First-principles data

r2SCAN run on wurtzite GaN with 8.33% Zn and 8.33% Si on the cation sublattice, stress-free, one quasi-random Ga40Zn4Si4N48 cell (remark: not checked against measurements) finished: static dielectric constant in the c-plane, strain-clamped = 9.87, static dielectric constant parallel to c at constant strain, ε∥^S = 10.99
r²SCAN+rVV10 run on wurtzite GaN with 25% Mg and 25% Ti on the cation sublattice, stress-free, one quasi-random Ga24Mg12Ti12N48 cell (remark: not checked against measurements) finished: static dielectric constant in the c-plane, strain-clamped = 10.99, static dielectric constant parallel to c at constant strain, ε∥^S = 12.77
HSE06 run on wurtzite BeO doped with 8.33% Zn on the cation sites, stress-free, one quasi-random Be44Zn4O48 cell (remark: not checked against measurements) finished: static dielectric constant in the c-plane, strain-clamped = 7.07, static dielectric constant parallel to c at constant strain, ε∥^S = 7.91, ε∞ (E ⊥ c) = 3.01, ε∞,∥ = 3.06
LDA run on wurtzite GaN doped with 16.7% In on the cation sites, (0001) film at +3% biaxial strain, one quasi-random Ga40In8N48 cell (remark: not checked against measurements) finished: static dielectric constant in the c-plane, strain-clamped = 11.43, static dielectric constant parallel to c at constant strain, ε∥^S = 11.96
r²SCAN+rVV10 run on wurtzite AlN with 16.7% Zn and 16.7% Zr on the cation sublattice, (0001) film at 0% biaxial strain, one quasi-random Al32Zn8Zr8N48 cell (remark: not checked against measurements) finished: static dielectric constant in the c-plane, strain-clamped = 10.07, static dielectric constant parallel to c at constant strain, ε∥^S = 13.80
LDA run on wurtzite Al₀.₆₇Sc₀.₃₃N doped with 16.7% Ga on the cation sites, (0001) film at +2% biaxial strain, one quasi-random Al24Sc16Ga8N48 cell (remark: not checked against measurements) finished: static dielectric constant in the c-plane, strain-clamped = 10.43, static dielectric constant parallel to c at constant strain, ε∥^S = 16.13
HSE06 run on wurtzite Al₀.₇₅Sc₀.₂₅N doped with 2.08% Gd on the cation sites, stress-free, one quasi-random Al35Sc12GdN48 cell finished: static dielectric constant in the c-plane, strain-clamped = 9.09, static dielectric constant parallel to c at constant strain, ε∥^S = 12.09
PBEsol run on wurtzite AlN with 8.33% Mg and 8.33% Si on the cation sublattice, (0001) film at -3% biaxial strain, one quasi-random Al40Mg4Si4N48 cell (remark: not checked against measurements) finished: static dielectric constant in the c-plane, strain-clamped = 8.04, static dielectric constant parallel to c at constant strain, ε∥^S = 9.45
PBEsol run on wurtzite AlN with 8.33% Zn and 8.33% Hf on the cation sublattice, (0001) film at +2% biaxial strain, one quasi-random Al40Zn4Hf4N48 cell (remark: not checked against measurements) finished: static dielectric constant in the c-plane, strain-clamped = 9.46, static dielectric constant parallel to c at constant strain, ε∥^S = 12.94
r2SCAN run on wurtzite BeO doped with 8.33% Mg on the cation sites, stress-free, one quasi-random Be44Mg4O48 cell (remark: not checked against measurements) finished: static dielectric constant in the c-plane, strain-clamped = 7.02, static dielectric constant parallel to c at constant strain, ε∥^S = 8.05, ε∞ (E ⊥ c) = 2.94, ε∞,∥ = 2.99
PBEsol run on Na-doped wurtzite Zn₀.₆₇Mg₀.₃₃O with 4.17% cation substitution and compensating O vacancies on 2.08% of O sites, stress-free, one quasi-random Zn30Mg16Na2O47 cell (remark: not checked against measurements) finished: static dielectric constant in the c-plane, strain-clamped = 7.80, static dielectric constant parallel to c at constant strain, ε∥^S = 9.17
LDA run on wurtzite AlN doped with 16.7% Ga on the cation sites, stress-free, one quasi-random Al40Ga8N48 cell finished: static dielectric constant in the c-plane, strain-clamped = 8.32, static dielectric constant parallel to c at constant strain, ε∥^S = 9.66
PBEsol run on wurtzite GaN with 25% Ca and 25% Zr on the cation sublattice, stress-free, one quasi-random Ga24Ca12Zr12N48 cell (remark: not checked against measurements) finished: static dielectric constant in the c-plane, strain-clamped = 12.54, static dielectric constant parallel to c at constant strain, ε∥^S = 15.87
HSE06 run on wurtzite AlN with 12.5% Mg and 12.5% Ge on the cation sublattice, stress-free, one quasi-random Al36Mg6Ge6N48 cell finished: static dielectric constant in the c-plane, strain-clamped = 8.09, static dielectric constant parallel to c at constant strain, ε∥^S = 9.40
r2SCAN run on wurtzite AlN with 8.33% Li and 8.33% P on the cation sublattice, stress-free, one quasi-random Al40Li4P4N48 cell finished: static dielectric constant in the c-plane, strain-clamped = 8.79, static dielectric constant parallel to c at constant strain, ε∥^S = 11.35
HSE06 run on wurtzite AlN with 16.7% Mg and 8.33% V on the cation sublattice, stress-free, one quasi-random Al36Mg8V4N48 cell finished: static dielectric constant in the c-plane, strain-clamped = 9.10, static dielectric constant parallel to c at constant strain, ε∥^S = 10.82